DFT results

crystal, space group, system, functional, calculated band gap [eV], expt.
Li2ScInO4, I-4m2, "(100) surface, 8.5 Å film", PBE, 2.63, -
ZB GaAs, -, -, HSE06@PBE, 1.13, "band gap 1.42 eV (sphalerite, 298 K)"
Ta5Nb(100) surface, "P2/m, #10", 8.5 Å slab, r²SCAN+D3(BJ)-ATM, 0.00, -
2H-MoTe2, "P63/mmc, #194", -, HSE06@PBE, 1.06, "band gap 1.0 eV (2H, bulk, indirect)"